Simulation summary

| crystal | space group | system | method | remark | result |
|---|---|---|---|---|---|
| Cr3Ge | No. 225 | +1% biaxial strain in the (111) plane, other dimensions held | HSE06 | - | mean density of states in a window of roughly ±0.2 eV centred on E_F 0.427 states/eV per atom; spin polarisation near the Fermi level -89.34 %; largest on-site spin moment 3.259 μ_B |
| MnP-type vanadium monosulfide | - | -2.4% biaxial strain in the (010) plane, other dimensions held | MGGAC | - | mean density of states in a window of roughly ±0.2 eV centred on E_F 0.801 states/eV per atom |
| Ba2IrS6 | No. 225 | - | SCAN | - | mean density of states in a window of roughly ±0.2 eV centred on E_F 1.171 states/eV per atom |
| ordered PuAs0.75P0.25 | No. 221 | +1.5% biaxial strain in the (001) plane, other dimensions held | PBEsol | - | mean density of states in a window of roughly ±0.2 eV centred on E_F 3.663 states/eV per atom; spin polarisation near the Fermi level 98.16 %; largest on-site spin moment 4.653 μ_B; E_strained − E_unstrained 8.094 meV/atom; average in-plane stress (tensile positive) 3.360 GPa |
| UFeGa | No. 189 | - | PBEsol | - | mean density of states in a window of roughly ±0.2 eV centred on E_F 1.641 states/eV per atom; spin polarisation near the Fermi level 26.26 %; largest on-site spin moment 0.580 μ_B |
| FeCo3Ge | No. 63 | at 6 GPa | r²SCAN | - | mean density of states in a window of roughly ±0.2 eV centred on E_F 0.526 states/eV per atom; spin polarisation near the Fermi level -37.15 %; largest on-site spin moment 3.014 μ_B |
| Lu2IrCo | No. 123 | on the lattice of Sc2IrCo | WC | - | mean density of states in a window of roughly ±0.2 eV centred on E_F 0.416 states/eV per atom; average v_F 4.816 10⁵ m/s |
| Hf6WSi | No. 200 | - | HSE06 | - | mean density of states in a window of roughly ±0.2 eV centred on E_F 1.110 states/eV per atom |
| TiNb2Si2 | No. 127 | -2.25% biaxial strain in the (001) plane | HSE06 | - | mean density of states in a window of roughly ±0.2 eV centred on E_F 0.187 states/eV per atom |
| Zr4VN5 | No. 166 | - | WC | - | mean density of states in a window of roughly ±0.2 eV centred on E_F 0.458 states/eV per atom |
| ErTi2Ga4 | No. 139 | - | r²SCAN | doubtful | mean density of states in a window of roughly ±0.2 eV centred on E_F 0.802 states/eV per atom; spin polarisation near the Fermi level -15.83 % |
| Ti4VIn3 | No. 139 | +3% uniaxial strain along [100], other dimensions held | PBEsol | - | mean density of states in a window of roughly ±0.2 eV centred on E_F 0.645 states/eV per atom; E_strained − E_unstrained 9.590 meV/atom; uniaxial stress (tension positive) 5.682 GPa |
| CoAgCu5 | R3m | - | PBEsol | - | mean density of states in a window of roughly ±0.2 eV centred on E_F 0.503 states/eV per atom; spin polarisation near the Fermi level -38.88 %; largest on-site spin moment 1.629 μ_B |
| NbMnIn | No. 194 | - | rMGGAC | - | mean density of states in a window of roughly ±0.2 eV centred on E_F 0.528 states/eV per atom; largest on-site spin moment 3.723 μ_B |
| AgRuNi2C | No. 123 | - | PBEsol | - | mean density of states in a window of roughly ±0.2 eV centred on E_F 1.111 states/eV per atom; G_Hill 92.66 GPa; VRH-averaged elastic modulus E 245.7 GPa; elastic stiffness constant C11 363.3 GPa; elastic stiffness constant C12 175.6 GPa; elastic stiffness constant C13 130.7 GPa |
| MgPt2 | No. 227 | on the lattice of MgNi2 | LDA+SOC | - | mean density of states in a window of roughly ±0.2 eV centred on E_F 0.535 states/eV per atom |
| Sc4Ir3 | No. 166 | - | r2SCAN+D3(BJ)-ATM | - | mean density of states in a window of roughly ±0.2 eV centred on E_F 0.580 states/eV per atom |
| Mg3RuPd2InGe2 | No. 38 | - | rev-vdW-DF2 | - | mean density of states in a window of roughly ±0.2 eV centred on E_F 0.433 states/eV per atom |
| Hf3Ni3Ge2Si | P-62m | - | r²SCAN | - | mean density of states in a window of roughly ±0.2 eV centred on E_F 0.452 states/eV per atom |
| Sr2RhNiSi2 | No. 115 | - | SCAN | - | mean density of states in a window of roughly ±0.2 eV centred on E_F 0.628 states/eV per atom |
| PtV2S6 | No. 12 | at 6 GPa | TASK | - | mean density of states in a window of roughly ±0.2 eV centred on E_F 0.148 states/eV per atom |
| VTe2 (vanadium ditelluride) | No. 186 | - | vdW-DF2 | - | mean density of states in a window of roughly ±0.2 eV centred on E_F 0.825 states/eV per atom; spin polarisation near the Fermi level 57.19 %; largest on-site spin moment 1.397 μ_B |
| ordered In0.5Ga0.5Bi | No. 122 | - | HSE06 | - | mean density of states in a window of roughly ±0.2 eV centred on E_F 0.022 states/eV per atom |
| NbTaCo3Ir | No. 160 | - | LDA | - | mean density of states in a window of roughly ±0.2 eV centred on E_F 1.513 states/eV per atom; largest on-site spin moment 0.000 μ_B |